{"formula": "stannite Cu₂SiTe₄Zn", "sg": "I4̄2m", "case": "at 6 GPa", "xc": "HSE06", "volume [Å³ per atom]": 24.6}
{"formula": "Hg₂MgS₄Zn", "sg": "P3m1", "xc": "CAM-B3LYP", "calculated band gap [eV]": 4.00}
{"formula": "Sc3InAl2N6", "sg": "Pmmm", "xc": "N12", "energy of formation [eV per atom]": -1.05}
{"formula": "GeNbTi", "sg": "P6̄2m", "xc": "MS2", "volume [Å³ per atom]": 16.2}
{"formula": "strontium peroxide (SrO₂)", "sg": "C2/c", "case": "-1.5% (001) biaxial strain", "xc": "mTASK", "calculated smallest direct gap [eV]": 5.229}
{"formula": "Ti2Sn", "sg": "I4/mmm", "xc": "PBEsol", "remark": "without LO-TO splitting", "top optical phonon [cm⁻¹]": 264}
{"formula": "AgF₄Sc", "sg": "P4/mmm", "xc": "r2SCAN+D3(BJ)-ATM", "static permittivity": 12.3}
{"formula": "HgI₄Sr₂", "sg": "R3̄m", "xc": "optB86b-vdW", "volume [Å³ per atom]": 45.2}
{"formula": "Al₂As₆GaIn₃", "sg": "Pmm2", "xc": "evGW@r2SCAN", "calculated smallest direct gap [eV]": 1.281}
{"formula": "Fr2Na3Br5", "sg": "C2/m", "xc": "r2SCAN+D3(BJ)-ATM", "remark": "doubtful", "hole mass (harmonic mean over directions) [m_e]": 2.927}
{"formula": "Cu2InAlSe4", "sg": "I-4", "case": "+1.5% biaxial strain in the (001) plane", "xc": "HSE06", "lattice constant a [Å]": 5.820, "lattice constant c [Å]": 11.17, "density [g/cm³]": 5.134, "mean distance to the nearest neighbour [Å]": 2.452, "shortest distance from In to its first shell of neighbours [Å]": 2.605, "longest distance from In to its first shell of neighbours [Å]": 2.605}
{"formula": "L10 manganese aluminum", "xc": "LDA", "volume [Å³ per atom]": 12.3}
{"formula": "KNaS", "sg": "P4/nmm", "xc": "r2SCAN", "mean electron mass [electron masses]": 0.32}
{"formula": "Ba₂O₂SeTeZn₂", "sg": "P3m1", "xc": "r2SCAN", "mean electron mass [electron masses]": 0.24}
{"formula": "CdCuGaS₃", "sg": "Cm", "xc": "PBEsol", "bulk modulus [GPa]": 76}
{"formula": "K₃MoNaO₈W", "sg": "P3m1", "case": "[112̄0] axis strained uniaxially by +1%", "xc": "PBEsol", "volume [Å³ per atom]": 17.2}
{"formula": "CoGeMnZr", "sg": "F4̄3m", "case": "+3% (001) biaxial strain", "xc": "LDA", "energy relative to the unstrained cell [meV/atom]": 26.47, "mean in-plane stress, positive in tension [GPa]": 10.59}
{"formula": "AlGa₃O₈Zn₂", "sg": "R3̄m", "case": "-1.5% (0001) biaxial strain", "xc": "r2SCAN", "remark": "without LO-TO splitting", "top optical phonon [cm⁻¹]": 746}
{"formula": "Ga3NP2", "sg": "I-4m2", "case": "-3% uniaxial strain along [001], other dimensions held", "xc": "HSE06", "calculated band gap [eV]": 1.29}
{"formula": "Li2MgSnS4", "sg": "P2/m", "case": "on the lattice of Li2MgSnSe4", "xc": "r2SCAN", "lowest optical phonon at the zone centre (negative if imaginary) [cm⁻¹]": -90.30}
{"formula": "MgPb₂S₃", "sg": "P3̄m1", "xc": "PBEsol", "remark": "doubtful", "mean electronic relative permittivity": 11.37, "long-wavelength refractive index (mean over directions)": 3.372}
{"formula": "In3Ga3As4Bi2", "sg": "P3m1", "xc": "PET-MAD-S 1.6 (machine-learned potential)", "volume [Å³ per atom]": 28.6}
{"formula": "CSi₂Sn₅", "sg": "P3m1", "case": "at 8 GPa", "xc": "r2SCAN+SOC", "volume [Å³ per atom]": 23.5}
{"formula": "CaInZn₂", "sg": "P4/mmm", "case": "at the lattice parameters of CaAu₂In", "xc": "HSE06", "remark": "without LO-TO splitting", "top optical phonon [cm⁻¹]": 205}
{"formula": "Al₃Fe₄", "sg": "I4/mmm", "case": "[001] axis strained uniaxially by +3%", "xc": "MEAM (force field)", "energy relative to the unstrained cell [meV/atom]": 3.568, "uniaxial stress, positive in tension [GPa]": 3.037}
{"formula": "In5As3Sb2", "sg": "R3m", "xc": "r2SCAN", "energy of formation [eV per atom]": -0.30}
{"formula": "AlAsB₅P₅", "sg": "Pm", "xc": "GFN1-xTB (tight binding)", "calculated band gap [eV]": 0.46}
{"formula": "Al₂PSb", "sg": "R3m", "case": "[0001] axis strained uniaxially by +0.75%", "xc": "mBJ", "calculated smallest direct gap [eV]": 1.180}
{"formula": "Sc2CdSi2", "sg": "P4/mbm", "xc": "MS0", "energy of formation [eV per atom]": -0.56}
{"formula": "SiS2", "sg": "Pna21", "case": "+0.75% biaxial strain in the (001) plane", "xc": "r2SCAN", "lowest optical phonon at the zone centre (negative if imaginary) [cm⁻¹]": 94.44}
{"formula": "NbPt₂", "sg": "Fd3̄m", "xc": "SG4", "remark": "without LO-TO splitting", "top optical phonon [cm⁻¹]": 310}
{"formula": "BCdMg₂N₃", "sg": "P6₃/mmc", "xc": "r2SCAN", "density [g/cm³]": 3.705, "mean distance to the nearest neighbour [Å]": 1.780, "lattice constant a [Å]": 3.680, "lattice constant c [Å]": 16.35, "mean distance from the Cd site to its 3 nearest neighbours [Å]": 2.124}